mBEEF run on CoAsO4 (#30) finished: effective mass of electrons = 1.25 m0
r²SCAN run on Ga4BaO7 (#31), +1% biaxial strain in the (001) plane, other dimensions held finished: effective mass of electrons = 0.35 m0
r²SCAN run on YTaO4 (yttrium tantalate) (#36), +3% uniaxial strain along [001] finished: effective mass of electrons = 1.49 m0
EV93 run on TlCs3F4 (#160) finished: effective mass of electrons = 0.68 m0
HSE06+D3 run on GeF4 (germanium tetrafluoride) (#15) finished: effective mass of electrons = 0.73 m0
MVS run on K2TiBr4I2 (C2/m), at 6 GPa (remark: doubtful) finished: effective mass of electrons = 1.24 m0
HSE run on MgBeHg2Te4 (P3m1) finished: effective mass of electrons = 0.09 m0
DFT-LDA run on C7H10Se5 (#1) (remark: doubtful) finished: effective mass of electrons = 3.60 m0
r²SCAN run on Ti3HfO8 (#71), +1.6% uniaxial strain along [100], other dimensions held (remark: doubtful) finished: effective mass of electrons = 1.12 m0
GGA-PBEsol run on Sn2HfSe6, nanosheet (remark: doubtful: the gap is so narrow that the bands may be inverted) finished: effective mass of electrons = 0.40 m0
HSE06+D3(BJ) run on As2S2Se (#160), on the lattice of Sb2S2Se finished: effective mass of electrons = 0.18 m0
optB88-vdW run on CFN (I4mm) finished: effective mass of electrons = 0.82 m0
r2SCAN+D3(BJ) run on PdZrHfS6 (#1), +1% biaxial strain in the (010) plane finished: effective mass of electrons = 0.44 m0
DFT-LDA run on B2 barium sulfide finished: effective mass of electrons = 0.35 m0
GGA-PBEsol run on PbAgSeF (#129), -1% biaxial strain in the (001) plane (remark: doubtful: two programs disagree under PBEsol) finished: effective mass of electrons = 0.67 m0
GGA-PBEsol run on NbTaCs6S8 (#215) finished: effective mass of electrons = 0.86 m0